First-principles data

Q: What does HSE06 give for InAl₄NAs₄ (Imm2)?
A: The lowest optical phonon at the zone centre (negative if imaginary) is 51.26 cm⁻¹.

Q: What does PBEsol give for NaZn₂GaO₄ (I-42m) (-1% (110) biaxial strain) (remark: without LO-TO splitting)?
A: The highest zone-center phonon is 636 cm⁻¹.

Q: What does HSE06 give for SrSnS₃ (R-3c)?
A: The formation energy is -1.1 eV per atom.

Q: What does r2SCAN give for In₅P₂N₂Sb (Cm)?
A: The mean distance from N to its 4 nearest neighbours is 2.241 Å.

Task: estimate the HSE06 result for In₄Br₃Cl (Cm).
Answer: hole mass (harmonic mean over directions) 0.385 m_e, shear modulus (Hill average) 5.84 GPa, Young's modulus (Hill average) 14.77 GPa, highest zone-centre vibration of the computed cell 124.5 cm⁻¹, energy of mixing from InCl and InBr in the Cmcm structure 2.472 meV/atom and Poisson's ratio (Hill average) 0.266

Q: What does SG4 give for InAl2P2As (I-4m2) (-3% biaxial strain in the (110) plane)?
A: The computed smallest direct gap is 1.380 eV.

Task: estimate the SevenNet-0 (machine-learned potential) result for Ti₄CuGaC₂ (P-6m2) (remark: without LO-TO splitting).
Answer: highest zone-center phonon 562 cm⁻¹

Q: What does PBEsol give for InNiO₂ (C2/m)?
A: The magnetic moment is 0.2 μB per atom.

Q: What does SevenNet-l3i5+D3(BJ) (machine-learned potential) give for BaSr3Ca2O6 (C2/m)?
A: The elastic Debye temperature is 437.9 K.

Experimentally, SiSe2 (phase not stated) has a density of 3.665 g/cm³.
Task: estimate the r²SCAN+D3(BJ) result for SiSe₂ (I4/mcm).
Answer: density 3.423 g/cm³, mean distance to the nearest neighbour 2.280 Å, lattice constant a 7.820 Å, lattice constant c 5.904 Å and shortest distance from Si to another atom 2.280 Å

Q: What does rev-vdW-DF2 give for CdInPS (R3m)?
A: The volume is 26 Å³ per atom.

Q: What does optB86b-vdW give for Rb6Te2SeS (P3) (remark: doubtful: it includes the strain energy of another functional's geometry)?
A: The formation energy is -1.1 eV per atom.

Task: estimate the r2SCAN result for TaNi₂Si₃ (P-4m2).
Answer: formation energy -0.3 eV per atom

Q: What does r2SCAN give for Na₂Se₅ (C2/m) (at the lattice parameters of Na₂Te₅)?
A: The computed smallest direct gap is 0.901 eV.

Q: What does HSEsol give for cubic Ti₂C?
A: The computed band gap is 0.0 eV.

Task: estimate the LDA result for AuCuIn4 (P4/mmm).
Answer: volume 21 Å³ per atom

Q: What does AM05 give for Ir₇Rh₂ (P-31m)?
A: The volume is 14 Å³ per atom.

Q: What does r2SCAN give for Cs₂Ge₂BrCl₅ (Cm)?
A: The volume is 32 Å³ per atom.

Task: estimate the AM05 result for Nb₃Pd (Pm-3n).
Answer: computed band gap 0.0 eV

Task: estimate the PBEsol result for TiAs (P-6m2) (-1% (0001) biaxial strain).
Answer: lowest optical phonon at the zone centre (negative if imaginary) 261.3 cm⁻¹

Task: estimate the rVV10 result for ZrTiSe₂Te₂ (P3m1).
Answer: bulk modulus 32 GPa

Task: estimate the r2SCAN result for AlB₃N₄ (P-43m) (uniaxial [111] strain of +3%).
Answer: lattice constant a 3.852 Å, density 3.357 g/cm³, mean distance to the nearest neighbour 1.635 Å, shortest distance from N to its first shell of neighbours 1.614 Å, longest distance from N to its first shell of neighbours 1.801 Å and mean transverse strain -0.409 %

Task: estimate the r2SCAN result for InAl₄Sb₅ (Imm2) (+3% (001) biaxial strain).
Answer: computed smallest direct gap 1.195 eV

Q: What does LDA give for RuCu₄Al₅ (P4/m)?
A: The volume is 13 Å³ per atom.